Calculated properties

- Co0.4Fe0.29Ta0.05B0.26 glass: DFT (r2SCAN) (remark: a learned potential made the glass) harmonic heat capacity at 100 K 0.203 J/g·K, harmonic heat capacity at 150 K 0.292 J/g·K, harmonic heat capacity at 200 K 0.347 J/g·K, harmonic heat capacity at 250 K 0.384 J/g·K, harmonic heat capacity at 300 K 0.408 J/g·K, harmonic heat capacity at 400 K 0.436 J/g·K